DFT results

Compound; Symmetry; System; Functional; Result
Mg4SSe2Te; C222; +1.6% uniaxial deformation along [001], cell otherwise fixed; r²SCAN; mean electron effective mass 0.23 m_e
Ca5Pt2Sn; I4/mcm; fixed Sr5Pt2Sn cell; PBEsol; calculated band gap 0.0 eV
Y2TiCoSi2; P-4m2; -; HSE06; calculated band gap 0.0 eV
LiIn3Sb2Te2; P-4m2; -; PBEsol; "shear modulus (Hill average) 14.51 GPa; Young's modulus (Hill average) 37.91 GPa; elastic constant C11 63.38 GPa; elastic constant C12 16.04 GPa; elastic constant C13 24.84 GPa"
ZrTeSe4; C2/m; -; LDA; hole mass (harmonic mean over directions) 0.090 m_e
Sc2Al3BN6; R3; +3% biaxial strain in the (0001) plane, other dimensions held; LC-ωPBE; calculated smallest direct gap 9.789 eV
Sr3ZrTi2O9; P-3m1; -; SevenNet-l3i5 (machine-learned potential); "elastic constant C44 98.40 GPa; Poisson's ratio (Hill average) 0.261; longitudinal speed of sound in a polycrystal 7.441 km/s; transverse speed of sound in a polycrystal 4.232 km/s; elastic Debye temperature 594.6 K"
AuCu3Sn4; C2/m; ε_biax = -2.4% in the (100) plane; r²SCAN; calculated band gap 0.0 eV